- PbTi2SnO6 [Fm-3m]: PBEsol (remark: doubtful) conduction-band effective mass 0.64 m_e
- LaPdAl5 [P4/mmm]: vdW-DF3-opt1 lowest q = 0 optical phonon frequency ν_opt (minus sign if imaginary) 114.7 cm-1